{"compound": "Zr2TiN", "space_group": "R-3m", "method": "DFT-r2SCAN", "E_form [eV/atom]": -0.91}
{"compound": "BaLa2ZnS5", "space_group": "I4/mcm", "method": "DFT-r2SCAN", "crystallographic density D_x [g/cc]": 4.86, "E_compound − E_competing phases [meV atom⁻¹]": -8, "crystal binding energy relative to isolated atoms [eV/atom]": 5.07}
{"compound": "Na3Ni2SbO6", "space_group": "C2/m", "method": "DFT-r2SCAN", "crystallographic density D_x [g/cc]": 5.19, "E_compound − E_competing phases [meV atom⁻¹]": -45, "crystal binding energy relative to isolated atoms [eV/atom]": 4.33}
{"compound": "Mg3P2", "space_group": "P-3m1", "method": "DFT-HSE06", "calculated smallest direct gap [eV]": 2.65, "measured": "Mg3P2 (Ia-3): band gap = 1.6 eV (approximate value)"}
{"compound": "Sc3Te2Se", "space_group": "C2/m", "method": "DFT-r2SCAN", "E_form [eV/atom]": -1.46}
{"compound": "zirconium(IV) fluoride", "space_group": "P2_1/c", "method": "DFT-r2SCAN", "magnetic moment per atom [μB/atom]": 0.00}
{"compound": "Hg7Cd8IrSe8S8", "space_group": "P1", "method": "r²SCAN+rVV10", "magnetic moment per atom [μB/atom]": 0.00}
{"compound": "Ga27As26N", "space_group": "P1", "method": "the study of doping limits (r²SCAN, against HSE06's band edges)", "upper limit of the Fermi level under n-type doping, measured down from the CBM [eV]": 0.009, "p-type doping limit relative to the valence band maximum [eV]": -0.55}
{"compound": "PrIr2Zn4", "space_group": "P4_2/mnm", "method": "r²SCAN+rVV10", "remark": "4f moments left out", "magnetic moment per atom [μB/atom]": 0.00}
{"compound": "TaRhP", "space_group": "Pnma", "method": "DFT-r2SCAN", "crystallographic density D_x [g/cc]": 12.40, "E_compound − E_competing phases [meV atom⁻¹]": 35, "crystal binding energy relative to isolated atoms [eV/atom]": 6.42, "D(E_F) [per eV per atom]": 0.56}
{"compound": "(100)-oriented Ni5(PO4)4 surface", "space_group": "P-1", "method": "DFT-r2SCAN", "surface energy [J m⁻²]": 0.74}
{"compound": "NiAs-type PtSn", "space_group": "P63/mmc", "system": "(11-20) surface", "method": "DFT-r2SCAN", "surface energy [J m⁻²]": 1.16}